{"compound": "AgZr2Sc6", "space_group": "P-62m, no. 189", "method": "BEEF-vdW", "theoretical band gap [eV]": 0.00}
{"compound": "LaBrI2", "space_group": "P2_1/m, no. 11", "system": "(001) surface, 7.5 Å film", "method": "DFT-HSE06", "theoretical band gap [eV]": 3.85}
{"compound": "NbSn2", "space_group": "I4/mcm", "system": "(101) surface, 6.5 Å film", "lab value": "bulk NbSn2 (Fddd): band gap = 0 eV (a metal, no gap)", "method": "DFT-r2SCAN", "theoretical band gap [eV]": 0.00}
{"compound": "TiInAgS3", "space_group": "Cmcm, no. 63", "system": "(010) surface, 22.7 Å film", "method": "mBEEF", "remark": "doubtful: the gap is so narrow that the bands may be crossed or inverted", "theoretical band gap [eV]": 0.07}
{"compound": "BiSb3S3Te3", "space_group": "Pm, no. 6", "method": "HSE06+D3", "theoretical band gap [eV]": 0.44}
{"compound": "Bi2ZnSc6", "space_group": "P-62m, no. 189", "system": "(10-10) surface, 6.7 Å film", "method": "DFT-r2SCAN", "theoretical band gap [eV]": 0.00}
{"compound": "AlCo3Si5", "space_group": "C2/c, no. 15", "system": "(100) surface, 11.4 Å film", "method": "DFT-r2SCAN", "theoretical band gap [eV]": 0.00}
{"compound": "Ga6NiLa2", "space_group": "Fm-3m, no. 225", "system": "(110) surface, 9.4 Å film", "method": "DFT (LDA)", "theoretical band gap [eV]": 0.00}
{"compound": "Sn2Pd8Pt", "space_group": "Immm, no. 71", "system": "(001) surface, 5.9 Å film", "method": "DFT (LDA)", "theoretical band gap [eV]": 0.00}
{"compound": "Mg2Ge2PAs3", "space_group": "C2, no. 5", "method": "mTASK", "theoretical band gap [eV]": 2.25}
{"compound": "Mn3N2 (trimanganese dinitride)", "system": "film with its surfaces parallel to the (101) planes, about 11 Å thick, with Cd for the outermost Mn", "method": "DFT-r2SCAN", "theoretical band gap [eV]": 0.00}
{"compound": "Cu2LuLaO5", "space_group": "Cm, no. 8", "method": "DFT-r2SCAN", "theoretical band gap [eV]": 0.00}
{"compound": "CaMgW2O8", "space_group": "I-4", "method": "M06-SX", "theoretical band gap [eV]": 5.87}
{"compound": "GaNi4Zr2Sb", "space_group": "C2/m, no. 12", "method": "optPBE-vdW", "theoretical band gap [eV]": 0.00}
{"compound": "Sc2NiAl", "space_group": "P4/mmm", "system": "(110) surface, 11.3 Å film", "method": "DFT-HSE06", "theoretical band gap [eV]": 0.00}
{"compound": "PdRb2N2O4Cl2", "space_group": "Cmce, no. 64", "system": "(100) surface, 7.6 Å film", "method": "HISS", "theoretical band gap [eV]": 4.39}
{"compound": "MnCoPt6Pd2Ni2", "space_group": "Pm", "method": "OFR2", "theoretical band gap [eV]": 0.00}
{"compound": "Cr2CaSrO8", "space_group": "I-4m2, no. 119", "method": "DFT-HSE06", "theoretical band gap [eV]": 3.93}
{"compound": "VY2AsO8", "space_group": "I-4m2, no. 119", "system": "(100) surface, 10.6 Å film", "method": "EV93", "theoretical band gap [eV]": 3.34}
{"compound": "Mg3V2O8 (magnesium orthovanadate)", "space_group": "R-3m, no. 166", "system": "(0001) surface, 9.1 Å film", "lab value": "bulk Mg3V2O8 (Cmce): optical gap = 3.85 eV (fundamental absorption boundary, optical absorption)", "method": "DFT-HSE06", "theoretical band gap [eV]": 3.03}
{"compound": "Zr3O2", "space_group": "R-3c", "system": "(10-11) surface, 6.9 Å film", "method": "DFT-HSE06", "theoretical band gap [eV]": 0.00}
{"compound": "Ti4NiZn", "space_group": "P4/mmm", "system": "(101) surface, 11.4 Å film", "method": "DFT-PBEsol", "theoretical band gap [eV]": 0.00}
{"compound": "MoV5", "space_group": "C2/m, no. 12", "system": "(100) surface, 11.0 Å film", "method": "DFT-r2SCAN", "theoretical band gap [eV]": 0.00}
{"compound": "Mn2La3N5", "space_group": "Immm, no. 71", "system": "(010) surface, 7.5 Å film", "method": "DFT-HSE06", "remark": "not the ground state", "theoretical band gap [eV]": 0.00}